gaseous CH2=NH, name: methanimine by ωB97M-V//ωB97X-D3(BJ) => N 2p character of the orbital vacated on vertical ionization 67 %, H 1s character of the orbital vacated on vertical ionization 17 %, N 2s character of the orbital vacated on vertical ionization 11 %, RMS radius of the orbital vacated by vertical ionization 1.3 angstrom
gaseous InCl2(NC4H8), name: dichloro(pyrrolidino)indium by ωB97M-V//ωB97X-D3(BJ) => N 2p character of the orbital vacated on vertical ionization 70 %, H 1s character of the orbital vacated on vertical ionization 11 %, C 2p character of the orbital vacated on vertical ionization 7 %, In 5p character of the orbital vacated on vertical ionization 4 %, RMS radius of the orbital vacated by vertical ionization 1.6 angstrom
gaseous SiCl3(NH2), name: aminotrichlorosilane by ωB97M-V//ωB97X-D3(BJ) => N 2p character of the orbital vacated on vertical ionization 73 %, Cl 3p character of the orbital vacated on vertical ionization 25 %, RMS radius of the orbital vacated by vertical ionization 1.7 angstrom
gaseous WO2(NMe2)2, name: bis(dimethylamido)dioxotungsten by ωB97M-V//ωB97X-D3(BJ) => N 2p character of the orbital vacated on vertical ionization 74 %, H 1s character of the orbital vacated on vertical ionization 16 %, O 2p character of the orbital vacated on vertical ionization 5 %, RMS radius of the orbital vacated by vertical ionization 2.3 angstrom
gaseous Ge(NMe2)4, name: tetrakis(dimethylamino)germane by ωB97M-V//ωB97X-D3(BJ) => N 2p character of the orbital vacated on vertical ionization 78 %, H 1s character of the orbital vacated on vertical ionization 18 %, RMS radius of the orbital vacated by vertical ionization 2.2 angstrom
gaseous BH2(NEt2), name: (diethylamino)borane by ωB97M-V//ωB97X-D3(BJ) => N 2p character of the orbital vacated on vertical ionization 59 %, C 2p character of the orbital vacated on vertical ionization 16 %, B 2p character of the orbital vacated on vertical ionization 15 %, H 1s character of the orbital vacated on vertical ionization 8 %, RMS radius of the orbital vacated by vertical ionization 1.6 angstrom
gaseous disilazane by ωB97M-V//ωB97X-D3(BJ) => N 2p character of the orbital vacated on vertical ionization 67 %, H 1s character of the orbital vacated on vertical ionization 30 %, RMS radius of the orbital vacated by vertical ionization 1.8 angstrom
gaseous SnCl3(NEt2), name: trichloro(diethylamido)tin by ωB97M-V//ωB97X-D3(BJ) => N 2p character of the orbital vacated on vertical ionization 69 %, H 1s character of the orbital vacated on vertical ionization 11 %, C 2p character of the orbital vacated on vertical ionization 9 %, Cl 3p character of the orbital vacated on vertical ionization 4 %, RMS radius of the orbital vacated by vertical ionization 1.6 angstrom